Simulation summary

m-HfO2(-101) surface (P21/c phase), with water at a chemical potential of -1.0 eV from a free molecule's energy at 0 K, lowest termination found by r2SCAN+rVV10 (remark: not checked against measurements) → water coverage 8.6 H2O per nm²